First-principles data

| Formula | Space group | Case | Theory | Remark | Highest optical phonon frequency at Γ [1/cm] |
|---|---|---|---|---|---|
| tetragonal YC2 | I4/mmm | -1% uniaxial strain along [110] | N12 | without LO-TO splitting | 1712 |
| Ir5Tl | Cmmm | - | PET-OMat-S (machine-learned potential) | without LO-TO splitting | 177 |